| Formula | Space group | System | Method | Remark | Result |
|---|---|---|---|---|---|
| bare Si0.5Ge0.5(100), with buckled dimers (p(2×2)) | - | O atom (in ClMoO2; bonded to Mo) of reacted MoO2Cl2 (split into ClMoO2 (on Ge and Si) and Cl (on Si)), coverage 0.82 per nm² | r2SCAN ΔSCF on r2SCAN+rVV10 geometries | its lab check passed, but had no case like this; one random arrangement of the alloy; other products may be lower; less sure, as electrons probably drifted into a level that the hole pulls down | core-level O 1s binding energy (from the vacuum level of the adsorbate-free surface, calibrated to one measured line) 535.76 eV |
| F-covered bixbyite In₂O₃(111) with 3.4 F atoms per nm² | - | reaction In(NH3)2* + 3 F* → In vacancy + InF3(NH3)2(g) at a top In atom (originally bonded to 3 O and 3 F), 1.78 nm² surface cell | r2SCAN+rVV10 | not checked against measurements; a state may be metastable | desorption energy of the etch product 3.54 eV |
| fcc Ir Σ11[11̄0](995)/(3̄ 3̄ 13) ATGB | - | - | DFT (r2SCAN) | - | radius of the largest interstitial hole, to the nearest nucleus 2.13 Å |
| amorphous InGaZnO4 with 6.9 OH per nm² | - | etch step HBr(g) → Br (held as an anion, near the surface but with no covalent bond to it) + H (on 1 O) (HBr splitting its H-Br bond, starting over Ga and O), 1.16 nm² cell | r2SCAN+rVV10 | not checked against measurements; one patch of a glass that a learned potential made; the surface is metastable, as it has a lower form | reaction energy (from the separated reactants to the product) -1.31 eV |
| 4H-SiC(0001), with one H on each top Si atom, after adsorbing 12.2 O per nm² | - | 0.98 nm² cell | r2SCAN+rVV10 | a rebuilt layer, which a real surface needn't reach; from a provisional projection; on the hexagonally stacked one of this polytype's two terraces | mean ICOHP of the intact back bonds to C before the modification (surface Si bonded to 1 O of the added atoms) -7.08 eV; mean ICOHP of the intact back bonds to C after the modification (surface Si bonded to 1 O of the added atoms) -7.31 eV |
| (Zn, Zr)-codoped w-AlN with Zn on 4.17% and Zr on 4.17% of cation sites | - | zero stress, single Al₄₄Zn₂Zr₂N₄₈ SQS, homogeneous polarization switching via the nonpolar h-BN-like phase | r2SCAN+rVV10 | - | volume per cation site (at the transition state) 20.10 Å³; c/a ratio (at the transition state) 1.297; calculated band gap (at the transition state) 3.10 eV |
| the 180° domain wall on (21-30) in wurtzite InN | - | an IDB* with a kink every 2½ cells, whose step moves those kinks | LDA on r2SCAN+rVV10 geometries | not checked against measurements; one structure has almost no gap | wall energy 257.4 mJ/m²; barrier for the whole wall to move one step 142.4 mJ/m² |
| breakdown of RhCl(PF₃) already adsorbed on rhodium (111) into RhCl* and PF₃* | - | - | harmonic transition-state theory on rev-vdW-DF2 | this method missed its lab check on barriers | log10 of the forward rate constant in s⁻¹ (200 °C) 8.0; log10 of the forward rate constant in s⁻¹ (300 °C) 8.9; log10 of the forward rate constant in s⁻¹ (400 °C) 9.5; log10 of the backward rate constant in s⁻¹ (300 °C, per site at unit coverages) 10.5 |
| Ta(NtBu)(NMe2)3 adsorbed on bare Cu(111) | - | non-dissociative adsorption, θ = 0.67 nm⁻² | vdW-DF2 | the same calculation in r2SCAN+rVV10 missed its lab check | adsorption energy (negative if bound) -0.51 eV |
| beta-N₄Si₃ | P6₃/m, no. 176 | Si self-interstitial, charge -1, spin 1/2, about Cs symmetry, nucleus: Si with 1 N at 2.08 Å and 1 Si at 2.28 Å, part of the defect and with the most spin | PBEsol on HSE06 geometries | the isotropic part lacks core polarization | isotropic ²⁹Si hyperfine coupling a -7.25 MHz; axial ²⁹Si hyperfine coupling b (A∥ = a + 2b) -75.8 MHz |
| amorphous Si:H at 10 at.% H concentration (cell composition H₁₂Si₁₀₈) | - | reaction Si-Si + H2 → Si-H + H-Si of one molecule with one Si-Si bond, at one 2.43 Å bond picked for a low product, with the attacked Si bonded to 4 Si, and the leaving Si to 4 Si at angles of 62°, 91° and 119° to the bond | rev-vdW-DF2 on r2SCAN+rVV10 geometries | barely checked against measurements; a learned potential made the glass; probably about 0.2 eV too low, to judge by coupled cluster on molecules; the highest of 2 saddles; a higher saddle may lie on the way | activation barrier (from the molecule's lowest state beside the bond) 1.02 eV |
| isolated slab with 6 metal-atom layers built from bulk ferroelectric Pca21 Hf₀.₅Zr₀.₅O₂ in the (001) orientation | - | polar axis c, Hf and Zr in alternate planes, with 2 × (O replaced by NH) on each face per 26 Å² cell, faces named by its polarization as cut | one-shot HSE06 on r2SCAN+rVV10 orbitals and geometries | not checked against measurements; the film left that phase as it relaxed, and what it became depends on the search | excess energy per surface area (mean of both faces, relative to the crystal and free NH3 and H2O at 0 K) 2.511 J/m²; energy relative to the bulk monoclinic (P21/c) phase and free NH3 and H2O at 0 K 757.4 meV per cation |
| the second transition state in the aqueous cleavage of the Si-C bond of SiF3-CH3 (a cluster model of a low-k organosilicate) by acid hydrolysis with H3O⁺ | - | 3 further explicit waters, etchant at 1 mol/L, associative path; at this point: Si-O forms and H transfer | ωB97M-V/SMD//B3LYP-D4 | - | Si-C Wiberg bond order (bond to the leaving group) 0.81; intrinsic atomic orbital charge on the central Si 1.90 e; intrinsic atomic orbital charge on the leaving C -0.92 e; Si-O Wiberg bond order (forming bond) 0.09 |
| Ir/RuAl(110) (single adatom, bare surface) | - | - | RPBE | the same calculation in r2SCAN+rVV10 missed its lab check on barriers | hopping diffusion barrier in the easiest direction 0.632 eV |
| the gas-phase reaction Rh(MeCp)(chd) + H2 → RhH(chd) + MeCpH | - | chd: 1,3-cyclohexadiene | ωB97M-V//PBE0-D3(BJ) | not checked against measurements; the saddle lies below the separated products; oxidative addition wasn't searched | activation enthalpy at 298 K (one step, from separated reactants) 179.1 kJ/mol; Gibbs energy of activation at 298 K and 1 bar (one step, from separated reactants) 211 kJ/mol; Gibbs energy of activation at 500 K and 1 bar (one step, from separated reactants) 235 kJ/mol; Gibbs energy of activation at 700 K and 1 bar (one step, from separated reactants) 259 kJ/mol |
| Lu-Ta co-doped m-HfO₂ (P21/c), 12.5 cat% Lu and 12.5 cat% Ta | - | stress-free, Hf₂₄Lu₄Ta₄O₆₄ SQS supercell, one configuration | DFT (PBEsol) | not checked against measurements | energy relative to the polar Pca21 phase -49.0 meV per formula unit |
| diffusion of the Co self-interstitial along the coincidence interface of B20 CoSi(001) with N-terminated TiN(111) | - | 6:15 heterointerface supercell, azimuthal angle 0°, misfit strain of 1.5% and -2.4% accommodated in TiN | DFT (r2SCAN) | this method missed its lab check; an idealized interface; the host has moments that may be an artifact; not relaxed in its magnetic state; the interface was relaxed in a higher electronic state | segregation energy from the same defect in bulk CoSi (negative if bound) -4.55 eV |
| gas-phase MoH(CO)₂ fragmenting into Mo(CO)₂ and atomic hydrogen | - | - | CCSD(T)//ωB97X-D3(BJ) | not checked against measurements; some of this molecule's thresholds have a large triples correction; a ground state's spin is unsure | bond dissociation energy at 0 K 2.82 eV |
| monoclinic (P21/c) ZrO2 with La on 12.5% of the cation sites and compensating vacancies on 3.12% of the O sites, with the dopants filling adjacent cation planes in turn, normal to the polar phase's b axis | - | stress-free, Zr28La4O62 cell | r2SCAN+rVV10 | - | mean Bader charge of La 2.13 e; mean Bader charge of Zr 2.67 e; mean Bader charge of O -1.34 e |
| gas-phase dissociation SnH3(OSiMe3) → SnH2(OSiMe3) + H | - | - | PBE0-D3(BJ)//ωB97X-D3(BJ) | not checked against measurements | bond dissociation energy at 0 K 3.02 eV |
| gas-phase ion-pair formation e⁻ + TeH(iPr) → TeH⁻ + iPr⁺ + e⁻ | - | - | CCSD(T)//ωB97X-D3(BJ) | not checked against measurements | thermochemical threshold energy at 0 K 7.48 eV |
| the fourth transition state in the aqueous cleavage of the Si-O bond of SiF2-O in the ring SiF2O(SiH2O)4 (a cluster model of SiO2) by acid hydrolysis with H3O⁺ | - | 3 further explicit waters, etchant at 1 mol/L, associative path; at this point: Si-O breaks | ωB97M-V/SMD//B3LYP-D4 | - | Si-O Wiberg bond order (bond to the leaving group) 0.19; intrinsic atomic orbital charge on the central Si 2.03 e; intrinsic atomic orbital charge on the leaving O -0.86 e |
| a-SiO₂ with 4.1 F atoms/nm² | - | etch step (*O)SiF3 + COF2(g) → *OCOF + SiF4(g) (COF2 breaking the last Si-O back bond; once the site has reacted with 1 HF), at the Si atom initially coordinated to three F at 1.56, 1.57 and 1.57 Å and one O at 1.61 Å, breaking the 1.61 Å bond, 1.45 nm² supercell | transition-state theory on HSE06-D3(BJ)//r2SCAN+rVV10 with a CCSD(T) cluster correction | r2SCAN+rVV10 missed its lab check on barriers; one patch of a glass that a learned potential made; one site of one small amorphous model; the surface is metastable, as it has a lower form | log10 of the rate of crossing the barrier in s⁻¹ (from the gas at 1 Torr, per free site, 25 °C) -23.7; log10 of the rate of crossing the barrier in s⁻¹ (from the gas at 1 Torr, per free site, 250 °C) -13.5; log10 of the rate of crossing the barrier in s⁻¹ (from the gas at 1 Torr, per free site, 600 °C) -7.9; log10 of the rate constant of crossing the barrier in s⁻¹ (from the adsorbed state, 25 °C) -15.9; log10 of the rate constant of crossing the barrier in s⁻¹ (from the adsorbed state, 250 °C) -4.8 |
| gaseous Mo(CO)3(CNMe) | - | name: tricarbonyl(methyl isocyanide)molybdenum | binary-encounter-Bethe (BEB) theory on Hartree-Fock orbitals with an ωB97M-V threshold | not checked against measurements; Hartree-Fock's electronic state may differ from DFT's | total electron-impact ionization cross section at 8 eV 0.184 Å²; total electron-impact ionization cross section at 10 eV 1.36 Å²; total electron-impact ionization cross section at 12 eV 2.44 Å²; total electron-impact ionization cross section at 15 eV 3.86 Å²; total electron-impact ionization cross section at 20 eV 7.29 Å²; total electron-impact ionization cross section at 30 eV 13.3 Å² |
| product complex of the gas-phase protolysis Co(tmeda)Cl2 + HI → Co(tmeda)ClI + HCl | - | quartet; tmeda: tetramethylethylenediamine | ωB97X-D3(BJ) | - | entropy at 298 K and 1 bar relative to the separated reactants -135.4 J/(mol K); total Hirshfeld charge on the first reactant's atoms 0.18 e; net spin population on the first reactant's atoms 2.91 |
| attack of aqueous OH⁻, accompanied by N(CH₃)₄⁺, that breaks the Ge–Ge bond of the Ge cluster model GeH₂(GeH₃)-GeH₃ | - | direct mechanism with no adduct intermediate, 3 additional explicit waters, preformed etchant complex at 1 mol/L | PBE0-D3(BJ)/SMD//B3LYP-D4 | this method missed its lab check; ωB97M-V's barriers for Ge and SiGe are far above those from measured etch rates | Gibbs energy barrier at 25 °C (largest rise from the reactants or any minimum reached first) 96.7 kJ/mol; log10 of the Eyring rate per bond in s⁻¹ (25 °C, 1 mol/L of preassociated etchant) -4.1 |
| interfacial Ti at coincident Ru(0001)/3C-SiC(111) (Si-terminated) | - | Γ = 1/0.76 atoms/nm², 4:3 interface supercell, twisted by 30°, SiC lattice strained 1.4% and 1.4% | DFT (r2SCAN) | not checked against measurements; an idealized interface, with no sites tried inside the SiC; a lower, rearranged form on a fracture surface isn't counted; includes a transfer of charge that parted faces wouldn't have | free-surface segregation energy from a substitutional site in bulk Ru (negative if bound) (solute on the SiC fracture surface) 0.79 eV |
| gaseous SbHF | - | name: fluorohydridoantimony | ωB97X-D3(BJ) | - | Sb-H distance 1.711 Å; Sb-F distance 1.922 Å; F-Sb-H angle 93 degrees |
| gaseous HfCp2(NH2) | - | name: amidobis(cyclopentadienyl)hafnium | ωB97M-V without VV10//ωB97X-D3(BJ) | not checked against measurements | mean static electronic polarizability 22.4 Å³ |
| Mn single atom on defective free-standing 1H-MoTe₂ monolayer with one missing Mo atom | - | - | rev-vdW-DF2 on r2SCAN+rVV10 geometries | the same calculation in r2SCAN+rVV10 missed its lab check | binding energy (at its deepest site, against the free atom, positive if bound) 6.71 eV; energy relative to the free atom (at the transition state for passing through) -1.38 eV; energy relative to an adatom on the pristine sheet (at its deepest site) -6.14 eV; energy relative to an adatom on the pristine sheet (at the transition state for passing through) -0.81 eV |
| InAs (F-43m) with Sc on 6.25% of the In sites (1.1×10²¹ cm⁻³) | - | periodic array of neutral dopants, at the undoped r2SCAN+rVV10 lattice, no spin-orbit coupling | DFT (r2SCAN) | the same calculation in HSE06 missed its lab check | calculated change in the band gap on doping (between the host-like band edges) 0.365 eV |
| amorphous Al₂O₃ surface at a coverage of 7.2 OH per nm² | - | C atom (bonded to H and 2 C, and to Al of the surface) of intact adsorbed MgCp2, adsorbed at a surface density of 0.90 × 10¹⁴ per cm² | r2SCAN ΔSCF on r2SCAN+rVV10 geometries | its lab check passed, but had no case like this; one small patch, and a learned potential made the glass; the surface is metastable, as it has a lower form; partly dissociated, with a bond stretched by over 18%; a bond of the surface opens | core-level C 1s binding energy (from the vacuum level of the adsorbate-free surface, calibrated to one measured line) 288.35 eV |